| Compound | Space group | Case | Functional | Remark | Substitution energy [eV] |
|---|---|---|---|---|---|
| intermetallic Ta3WIr4 | No. 47 | substitutional copper on the iridium site (Cu_{Ir}) (next to 4 Ir and 8 Ta), substituted fraction x = 1/16 | r2SCAN | - | 1.45 |
| ilmenite-type O3SnZn | - | substitutional rhodium on the zinc site (Rh_{Zn}), substituted fraction x = 1/8 | LDA | doubtful: it includes the strain energy of another functional's geometry | 3.04 |
| SnSi5C3Ge3 | Pmm2 | As substituting for C (site 1 of 3), 1 in 12 | PBEsol | - | -0.49 |
| AsGeLa2Ni2 | No. 187 | substitutional calcium on the lanthanum site (Ca_{La}), substituted fraction x = 1/8 | HSE06 | doubtful: it includes the strain energy of another functional's geometry | 1.05 |